Simulation summary

r2SCAN+rVV10 run on free-standing (010) slab of polar orthorhombic (Pca21) HfO2 with 6 cation layers, polar axis c, 2×1 cell, bare, doped with 2 N for O and 1 O vacancy per 53 Å² cell, dopants in the second cation layer at the face with the higher vacuum level before doping (remark: not checked against measurements) finished: mean change in the bond vectors far from the dopants = 0.10 Å